Relaxed structures from a DFT study of the aqueous oxidation of the Si-Ge bond of SiF3-Ge(GeH3)3 (a cluster model of SiGe) by HO2⁻; 3 further explicit waters, multistep oxidation

They can include metastable forms and fragments. Learned potentials proposed many of the starting structures.

The reactants' complex (3 F, 4 Ge, 16 H, 5 O and 1 Si atoms, charge -1, singlet), relaxed in B3LYP-D4 in a continuum of water:
29
pbc="F F F"
F -1.989 -1.068 0.735
Si -0.976 -1.498 -0.438
F -1.57 -0.897 -1.809
F -1.354 -3.068 -0.609
Ge 1.353 -1.352 -0.028
Ge 1.658 -0.431 2.211
Ge 2.193 -3.642 -0.154
Ge 2.373 0.049 -1.747
O -1.725 2.046 0.195
O -0.594 1.264 -0.299
O -1.894 1.281 2.711
O -1.236 4.491 -0.628
O -3.669 1.306 -1.442
H 3.1 -0.715 2.675
H 0.673 -1.079 3.202
H 1.427 1.093 2.188
H 1.932 -4.237 -1.553
H 1.505 -4.531 0.901
H 3.712 -3.637 0.11
H 3.846 -0.371 -1.916
H 2.319 1.532 -1.338
H 1.644 -0.133 -3.092
H 0.135 1.557 0.273
H -1.816 0.317 2.66
H -1.846 1.578 1.749
H -1.508 4.513 -1.556
H -1.429 3.547 -0.325
H -2.932 1.582 -0.815
H -3.33 0.501 -1.86

The products' complex (3 F, 4 Ge, 16 H, 5 O and 1 Si atoms, charge -1, singlet), relaxed in B3LYP-D4 in a continuum of water:
29
pbc="F F F"
F -2.698 -0.919 0.818
Si -1.238 -1.693 0.434
F -1.531 -2.792 1.623
F 0.191 -2.581 0.038
Ge 1.43 -0.014 0.566
Ge 1.86 -0.307 -1.825
Ge 2.616 -1.601 2
Ge 1.764 2.29 1.314
O -1.319 2.396 -1.531
O -0.374 -0.334 0.815
O -1.837 -1.975 -1.112
O -1.737 1.96 1.234
O -2.675 0.181 -2.586
H 2.708 0.858 -2.378
H 0.522 -0.345 -2.588
H 2.617 -1.625 -2.09
H 3.801 -0.917 2.716
H 3.166 -2.792 1.19
H 1.644 -2.138 3.072
H 3.283 2.566 1.318
H 1.089 3.314 0.381
H 1.231 2.497 2.747
H -2.674 1.749 1.356
H -2.423 -0.608 -2.047
H -3.632 0.272 -2.464
H -1.293 1.078 1.145
H -1.221 -2.464 -1.678
H -1.47 2.32 -0.564
H -1.797 1.623 -1.907

An intermediate (3 F, 4 Ge, 16 H, 5 O and 1 Si atoms, charge -1, singlet), relaxed in B3LYP-D4 in a continuum of water:
29
pbc="F F F"
F -1.44 2.769 1.148
Si -1.693 1.143 1.066
F -2.239 0.622 2.527
F -3.288 1.41 0.526
Ge -1.322 -0.318 -0.823
Ge -0.915 0.978 -2.85
Ge -3.356 -1.609 -1.223
Ge 0.522 -1.893 -0.551
O -0.008 0.782 1.44
O 0.522 1.362 2.683
O 1.955 1.801 -0.152
O 3.899 0.182 0.882
O 2.322 -0.651 2.967
H -1.956 2.108 -3.014
H 0.486 1.634 -2.834
H -0.988 0.086 -4.111
H -3.839 -2.31 0.068
H -4.51 -0.712 -1.723
H -3.123 -2.707 -2.286
H 0.594 -2.431 0.897
H 0.356 -3.114 -1.488
H 1.886 -1.249 -0.877
H 1.188 0.657 2.904
H 1.189 1.433 0.355
H 1.73 1.644 -1.082
H 3.238 0.764 0.427
H 4.036 -0.558 0.27
H 1.827 -1.416 2.633
H 2.928 -0.406 2.221

An intermediate (3 F, 4 Ge, 16 H, 5 O and 1 Si atoms, charge -1, singlet), relaxed in B3LYP-D4 in a continuum of water:
29
pbc="F F F"
F 0.407 -0.244 -2.292
Si -0.692 -1.245 -1.336
F -0.531 -2.407 -2.496
F -1.726 -2.28 -0.451
Ge 0.844 -1.108 0.499
Ge -0.187 -1.729 2.62
Ge 1.859 1.091 0.798
Ge 2.703 -2.65 0.133
O -1.221 2.401 -2.491
O 0.205 2.391 -2.706
O -1.46 3.244 0.022
O -1.945 -0.16 -1.554
O -2.751 0.974 0.837
H -1.417 -0.842 2.933
H -0.675 -3.196 2.612
H 0.793 -1.573 3.806
H 3.041 1.011 1.793
H 2.404 1.671 -0.525
H 0.857 2.114 1.384
H 3.466 -2.309 -1.167
H 2.209 -4.11 0.013
H 3.72 -2.597 1.297
H 0.423 1.441 -2.553
H -0.576 3.242 0.422
H -1.913 2.455 0.416
H -2.534 0.479 0.011
H -1.71 0.677 -2.01
H -1.299 2.771 -1.559
H -2.295 0.489 1.543

An intermediate (3 F, 4 Ge, 16 H, 5 O and 1 Si atoms, charge -1, singlet), relaxed in B3LYP-D4 in a continuum of water:
29
pbc="F F F"
F -2.02 1.285 -1.263
Si -0.458 0.761 -1.646
F -1.045 -0.277 -2.858
F -0.241 2.005 -2.785
Ge -0.466 -1.046 0.043
Ge -2.656 -1.367 1.086
Ge 1.109 -0.802 1.9
Ge 0.068 -3.25 -0.876
O 1.243 0.256 -1.809
O 2.179 1.137 -2.548
O 0.094 2.08 -0.322
O -1.352 2.228 1.913
O 2.762 2.157 -0.029
H -3.15 -0.085 1.811
H -2.692 -2.496 2.147
H -3.748 -1.705 0.04
H 0.826 0.436 2.787
H 1.114 -2.024 2.853
H 2.566 -0.642 1.393
H -0.908 -3.656 -2.009
H 0.013 -4.389 0.175
H 1.491 -3.29 -1.489
H 1.566 1.755 -2.999
H 1.063 2.09 -0.088
H -0.442 2.119 0.52
H -0.757 1.957 2.631
H -2.023 1.524 1.885
H 2.814 1.846 -0.961
H 3.049 1.395 0.5
